First-principles data

compound & symmetry & system & theory & work function Φ [eV] \\
\hline
NbMo$_3$(311) & Fm$\bar{3}$m & - & r2SCAN+rVV10 & 3.88 \\
Zr4Al2S & C2/m & (20-3) surface & r2SCAN meta-GGA & 3.74 \\
Fe4CoAl & P4/mmm & (101) surface & r2SCAN meta-GGA & 4.07 \\
Ag2CeSi2(103) & I4/mmm, No. 139 & - & r2SCAN meta-GGA & 3.86 \\
La$_3$CoZn(010) & C2/m & spin-paired calculation & r2SCAN meta-GGA & 2.94 \\
Hf$_2$CuSi$_2$(112) & C2/m & - & r2SCAN meta-GGA & 4.44 \\
V$_6$CoNi(312) & Pm$\bar{3}$ & spin-paired calculation & r2SCAN meta-GGA & 4.02 \\
AgSn$_4$(010) & Ccce & alternative slab cut & r2SCAN meta-GGA & 4.02 \\
La3Bi2Se & P-3m1 & (10-13) surface & r2SCAN+rVV10 & 3.10 \\
Ba$_2$Ag$_2$Sn(11$\bar{3}$) & C2/c & - & r2SCAN+rVV10 & 2.79 \\
HfIrZn(101) & Pnma & - & r2SCAN meta-GGA & 4.02 \\
CrB-type ZrAl(100) & - & - & r2SCAN+rVV10 & 3.28 \\
Pr$_3$In$_2$Sn$_3$(112) & Cmcm & - & r2SCAN meta-GGA & 4.01 \\
LaIr$_2$Ge$_2$(100) & P4/nmm & - & r2SCAN meta-GGA & 4.02 \\
Zr$_3$Ru(001) & I$\bar{4}$2m & - & r2SCAN meta-GGA & 3.29 \\
LaY$_2$Ge$_4$(110) & Immm & - & r2SCAN meta-GGA & 3.62 \\
YMg$_2$In$_3$(103) & Pmmm & - & r2SCAN meta-GGA & 3.80 \\
NiAs-type manganese monoantimonide(21$\bar{3}$0) & - & - & r2SCAN meta-GGA & 4.47 \\
Cr5Se8 & C2/m & (20-1) surface & r2SCAN meta-GGA & 5.11 \\
Li$_2$LaAu(001) & Pmmn & - & r2SCAN meta-GGA & 2.87 \\
AuCu3-type YIn3 & Pm-3m & (110) surface & r2SCAN meta-GGA & 3.94 \\
ZrRhCu$_2$(110) & I4/mmm & - & r2SCAN+rVV10 & 4.57 \\
Th2PtAs2 & P63/mmc & (10-14) surface & r2SCAN+rVV10 & 3.38 \\
Ca$_4$RhIn(11$\bar{1}$) & C2/c & - & r2SCAN meta-GGA & 2.73 \\
La$_3$As$_2$Cl(010) & Immm & - & r2SCAN meta-GGA & 2.41 \\
LaSeS(11$\bar{2}$) & P2$_1$/c & - & r2SCAN+rVV10 & 3.95 \\
CaCoSi2 & Cmcm & (131) surface, no spin & r2SCAN meta-GGA & 3.88 \\
Mo$_2$MnB$_2$(210) & P4/mbm & - & r2SCAN meta-GGA & 4.56 \\
Er$_3$RuC$_4$(112) & Immm & - & r2SCAN meta-GGA & 3.20 \\
Sc4MgZn5 & P4/mmm & (001) surface & r2SCAN meta-GGA & 3.46 \\
Fe$_4$Zn(20$\bar{2}$5) & R$\bar{3}$m & - & r2SCAN meta-GGA & 3.77 \\
Zr3O & Cmmm & (130) surface & r2SCAN meta-GGA & 4.22 \\